Simulation summary

HSE06 run on holmium-doped HfO2 in the polar Pca2_1 phase, Ho on 18.8% of cation sites with compensating V_O on 4.69% of O sites, stress-free, Hf26Ho6O61 SQS supercell, one configuration (remark: not checked against measurements; the polar phase is strongly distorted; 4f levels left out) finished: calculated electronic band gap (counting any defect levels) = 5.54 eV
detailed balance with unit sticking on r2SCAN+rVV10//rev-vdW-DF2 run on NO on Hf/N-terminated HfN(100) (remark: the same calculation in rev-vdW-DF2 missed its lab check on binding energies) finished: log10 of the rate constant for desorption in s⁻¹ at 200 °C = -18.0, log10 of the rate constant for desorption in s⁻¹ at 300 °C = -11.9, log10 of the rate constant for desorption in s⁻¹ at 400 °C = -7.7
optB88-vdW//rev-vdW-DF2 run on the reaction Si2Cl6* → 2 SiCl3* on Si-terminated TaSi2(10-12) precovered with 17.7 Ta per nm², 1.53 nm² cell (remark: the same calculation in rev-vdW-DF2 missed its lab check on clean surfaces' barriers; the layer has a lower arrangement that the search missed; only an estimate, as no saddle converged; a reactant or product has no intact minimum; it binds differently on the clean surface) finished: transition-state energy relative to that on the clean surface, both referenced to the gas phase = -1.91 eV
LAK on r2SCAN geometries run on a-In–Ga–Zn–O with cation ratio In:Ga:Zn = 4:1:1, O atom (bonded to 2 In, 1 Ga and 1 Zn; 3.40 Å from the defect) at an O vacancy holding one H (charge +1; as H on metal; the missing O was bonded to 2 In, 1 Ga and 1 Zn; nearest metals Ga at 1.6 Å, Zn at 2.1 Å, In at 2.4 Å, In at 2.5 Å and Ga at 3.2 Å) (remark: such values missed their lab check; a learned potential made the glass) finished: NQCC C_Q for ¹⁷O = 1.47 MHz
PBEsol on HSE06 geometries run on zinc-blende InP (F-43m, cubic), oxygen-oxygen pair (OP–OP), charge +1, spin 1/2, about Cs symmetry, nucleus: P with 4 In at 2.55 to 2.62 Å, 2.62 Å from the atom with the most spin, mean of 2 alike (remark: this charge is never the stable one; the isotropic part lacks core polarization; in a test radical the isotropic part was over 25% off the all-electron value) finished: isotropic hfcc a(³¹P) = 127 MHz, anisotropic part of the ³¹P hyperfine tensor, (A∥ − a_iso)/2 = 33.5 MHz
r2SCAN on HSE06 geometries run on cubic O3Y2, nitrogen-vacancy pair (NO–VY), defect charge +1, S = 1/2, Y position (6 × O, d_avg = 2.28 Å), ~C1 point symmetry finished: integrated spin density summed over all N sites = 0.63 electrons, integrated spin density summed over all O sites = 0.34 electrons, integrated spin density summed over all Y sites = 0.03 electrons
r²SCAN run on PtAl2 (Fm-3m), free-standing 1.08 nm thick (100) film, 7 atomic layers, both faces Al-terminated, 300 K, current along [001] (remark: not checked against measurements) finished: ballistic electrical conductance per unit transverse length = 10.4 G₀/nm, area-normalized ballistic conductance = 0.745 ×10¹⁵ S/m², area-normalized ballistic conductance relative to bulk = 0.809, bulk-normalized conductivity (CRTA, same τ as bulk) = 0.647
RPBE run on F diffusion along the Σ7 (21-30)[0001] symmetric tilt grain boundary in hcp Ru (remark: the same calculation in r2SCAN missed its lab check) finished: activation energy Q for diffusion parallel to [0001], incl. any defect formation = 0.76 eV, activation energy Q for diffusion parallel to [4-510], incl. any defect formation = 2.82 eV, change in diffusion activation energy from bulk to boundary (direction of lowest activation energy) = -1.19 eV, activation energy in the easiest direction minus the bulk value, plus the segregation energy = -3.19 eV
HSE06 ΔSCF on r2SCAN geometries run on a-InGaO (In:Ga = 1:1), Ga atom (with a share of the trapped electrons; neighbours O at 1.91, 1.92, 2.04 and 2.08 Å; nearest metal Ga at 3.00 Å; 1.52 Å from the defect) at an O vacancy (charge 0; the missing O was bonded to 3 In and 1 Ga; nearest metals Ga at 1.5 Å, In at 2.0 Å, In at 2.4 Å, In at 2.5 Å and Ga at 3.5 Å) (remark: not checked against measurements; a learned potential made the glass) finished: Ga 2p BE shift vs. mean Ga BE of the defect-free film = -0.59 eV
r²SCAN run on monoclinic HfO2, nitrogen-strontium pair (NO–SrHf), charge +3, on the O site with 3 Hf at 2.04 to 2.14 Å, atom: Sr with 8 O at 2.18 to 3.05 Å and 1 N at 2.71 Å, part of the defect finished: ground-state Bader charge of Sr = 1.59 e
LAK on r2SCAN geometries run on a-InZnO (In:Zn = 1:1), O atom (bonded to 2 In and 2 Zn; 3.50 Å from the defect) at interstitial H (charge -1; as a hydroxyl; nearest metals Zn at 2.5 Å, Zn at 2.7 Å, In at 2.8 Å, In at 2.8 Å and In at 3.0 Å) (remark: such values missed their lab check; a learned potential made the glass; it may ionize in a larger cell; metals trap two of the electrons, and in HSE06 such forms are almost never as stable as charge +1) finished: NQCC C_Q for ¹⁷O = 3.86 MHz
HSE06-D3(BJ)//r2SCAN+rVV10 run on pristine (10-10) facet of hexagonal wurtzite ZnO, etch step *OH + *OH → *O + H2O(g) (H2O forming from OH and a neighbouring OH; once the site has reacted with 2 HBr), 1.34 nm² surface cell (remark: not checked against measurements; a higher saddle may lie on the way; includes a rearrangement after desorption; the initial surface may have a lower form) finished: overall activation barrier including desorption (largest uphill energy difference from any state to a later one) = 2.13 eV
CCSD(T)//ωB97X-D3(BJ) run on gas-phase dissociation AlMe2(NHtBu) → AlMe2 + NHtBu (remark: not checked against measurements) finished: 0 K bond dissociation energy = 4.44 eV
r2SCAN+rVV10 run on (101) surface of α-cristobalite SiO2 with 4.9 Q³ silanols/nm², band of the bend of CH bonded to two C and Hf (the 3rd highest in wavenumber of 4 such; 6 modes per cell) at the reacting site after the step O-H* + Hf(MeCp)2Me(OMe) → O-Hf(MeCp)2Me* + MeOH, cell area 1.6 nm² (remark: such values missed their lab check in r2SCAN+rVV10; the product may have lower forms) finished: intensity-weighted band centre (harmonic) = 882 cm-1, harmonic frequency with H replaced by D = 704 cm-1
r2SCAN on HSE06 geometries run on C (Fd-3m, cubic), boron-sulfur pair (BC–SC), charge 0, spin 1/2, about Cs symmetry, nucleus: C with 4 C at 1.52 to 1.55 Å, 3.92 Å from the atom with the most spin, mean of 2 alike (remark: in a test radical the isotropic part was over 25% off the all-electron value) finished: isotropic ¹³C hyperfine coupling constant = 25.7 MHz, b(¹³C) (where A∥ = a + 2b) = 1.45 MHz
r2SCAN-D4/SMD//B3LYP-D4 run on Si-C cleavage by HF2⁻(aq) in SiF3-C(SiH3)3 (cluster model for SiC or SiCO), plus 3 explicit H2O, etchant conc. 1 M, proceeding associatively (remark: this method missed its lab check; rough, as its top isn't a saddle) finished: maximum Gibbs energy rise from the reactants or any minimum to a later transition state at 25 °C = 73.4 kJ mol⁻¹, log₁₀(k_TST/s⁻¹) per bond (25 °C, [etchant] = 1 M) = -0.1
HSE06 on r2SCAN+rVV10 geometries run on AbbA/CaB-stacked PtSSe over GaS (Se, Pt and S planes from the bottom up), registry given bottom first, anions in caps, strained to a shared lattice constant a (remark: not checked against measurements) finished: VBM relative to the vacuum level above (at 0.03 of the way from Γ to K) = -6.916 eV, wavefunction weight on layer 1 from the bottom at the valence band edge Ev = 0.00 %, wavefunction weight on layer 2 from the bottom at the valence band edge Ev = 100 %, E_CBM(0.77 Γ→K) − E_vac (top side) = -4.648 eV, fraction of the CBM probability density in layer 1 from the bottom = 1 %, fraction of the CBM probability density in layer 2 from the bottom = 99 %
HSE06 run on zinc-blende Si0.5Ge0.5 (F-43m, cubic), phosphorus-vacancy pair (PGe–VSi), ordered alloy, total magnetic moment 1 μB for q = 0 and 2 μB for q = -1 (remark: the spin is unsure; such barriers missed their lab check, and real ones can be far lower) finished: electron capture barrier Eb (classical, CCD, initial charge state q = 0) = 0.44 eV, Marcus barrier for electron capture in charge state 0 = 0.32 eV, Marcus barrier for hole capture in charge state -1 = 0.14 eV
r2SCAN+rVV10 run on short-circuited Ir(111)/Hf0.5Zr0.5O2(111)/Ir(111) capacitor with the film in the ferroelectric Pca2_1 phase, 6 cation planes thick, ordered alloy, fcc Ir strained to fit the film, abrupt single-domain model, polarization counted from cubic fluorite, with 1/2 N added for each outermost cation at its top interface, polarized away from the top interface (remark: not checked against measurements) finished: zero-field Pz of the mid-film structure (cubic fluorite reference) = 25.8 μC/cm², electric displacement field at the center of the film = 24.2 μC/cm², through-thickness strain in the middle of the film relative to bulk strained to the same in-plane lattice = 0.1 %, bulk ⟨Δz⟩ (mean out-of-plane polar cation–anion offset) = 0.17 Å
r2SCAN+rVV10 run on adsorbate-free diamond(001)-2×1, neutral Si atom on C's site, 1.01 nm² surface cell (remark: a structure isn't fully relaxed; its electronic state is in doubt) finished: mean nearest-neighbour Si–host distance in the fourth atomic layer, below a dimer row = 1.71 Å
LAK on r2SCAN geometries run on a-In–Ga–Zn–O with cation ratio In:Ga:Zn = 10:1:1, O atom (bonded to 3 In and 1 Zn; 2.95 Å from the defect) at an O vacancy with one H 3.3 Å away (charge -1; as H on metal; the missing O was bonded to 2 Ga and 1 Zn; the metals nearest to the vacant site are Ga at 1.6 Å, In at 2.0 Å, Ga at 2.2 Å, Zn at 3.3 Å and In at 3.7 Å) (remark: such values missed their lab check; a learned potential made the glass; it may ionize in a larger cell; metals trap two of the electrons, and in HSE06 such forms are almost never as stable as charge +1; includes a lasting rearrangement of the glass) finished: NQCC C_Q for ¹⁷O = -1.30 MHz
DD-RSH-CAM run on ordered Mg0.5Zn0.5Se (P-4m2, tetragonal), substitutional rhenium on the zinc site (ReZn), atomically ordered alloy finished: Re–Se nearest-neighbour bond length for charge +3 = 2.35 Å, Δr(Re) from the lattice site, q = +3 = 0.01 Å, Re–Se nearest-neighbour bond length for charge +2 = 2.38 Å, Δr(Re) from the lattice site, q = +2 = 0.01 Å, Re–Se nearest-neighbour bond length for charge +1 = 2.49 Å, Δr(Re) from the lattice site, q = +1 = 0.01 Å
HSE06 run on monoclinic O2Zr, chlorine-magnesium pair (ClO–MgZr), charge -2, spin 1/2, on the O site with 3 Zr at a mean 2.09 Å, about C1 symmetry, nucleus: Zr with 6 O at 2.12 to 2.29 Å and 1 Cl at 2.48 Å, with the most spin (remark: hardly checked against measurements for such a metal; the orbital term is left out, and may be large; the isotropic part lacks core polarization) finished: axial hyperfine parameter b of ⁹¹Zr (defined by A∥ = a + 2b) = -11.1 MHz
r²SCAN run on a-InGaO (In:Ga = 1:5), O atom (bonded to 1 In and 2 Ga; 3.32 Å from the defect) at an O vacancy (charge +2; the missing O was bonded to 3 Ga; nearest metals Ga at 1.9 Å, Ga at 1.9 Å, Ga at 2.0 Å, Ga at 3.5 Å and Ga at 3.6 Å) (remark: not checked against measurements; a learned potential made the glass; without the cell's charged background, about 0.2 eV higher per unit of positive charge; with the core hole its sign may differ) finished: O 1s XPS binding energy shift (initial-state approximation) referenced to the mean of all O sites in the defect-free film = -0.34 eV, O 1s binding energy shift without final-state effects, relative to the same atom in the absence of the defect = -0.09 eV